At the DFT-HSE06 level, Mg2Zn2S3Se (space group R3m) shows a theoretical lowest direct band-gap energy E_dir of 2.915 eV.
At the DFT-PBEsol level, Ta2Co2AlBi (space group I-42d) shows a reciprocal of the direction-averaged inverse hole effective mass of 0.778 m₀.
According to EV93, VCo3Se6 (space group R-3) has a net spin moment of 0.20 μ_B/atom.
According to N12, SrLaO4 (space group Cm) has an average DOS within approximately ±0.4 eV of the Fermi level of 1.067 states/eV per atom.
According to DFT-r2SCAN, Ta4Te5S3 (space group Cm) has an average DOS within approximately ±0.4 eV of the Fermi level of 0.586 states/eV per atom.
According to r2SCAN+D3(BJ), HfWV2C4 (space group C2/m) has an average DOS within approximately ±0.2 eV of the Fermi level of 0.409 states/eV per atom.
According to DFT (LDA), TiZr2S5Se (space group Cm) has a theoretical bandgap energy of 0.37 eV.
According to DFT-HSE06, RbCrSe2O8 (space group P-3) (spins parallel) has a net spin moment of 0.25 μ_B/atom.